Task: estimate the r²SCAN+rVV10 result for the band of the Si-O stretch of O bonded to Mo and Si (mixed with the Mo-O stretch of O bonded to Mo and Si; rock of CH3 bonded to C; one mode per cell) at the reacting site after the step O-MoCl4* + AlEt3 → O-MoEtCl3* + AlEt2Cl (earlier: MoCl5 binds at O-H and loses Cl as HCl) on SiO₂(101) (α-cristobalite, 4.9 single silanols/nm²) (A_cell = 1.6 nm²) (remark: such values missed their lab check in r2SCAN+rVV10; the product may have lower forms).
Answer: harmonic normal-mode frequency 946 cm^-1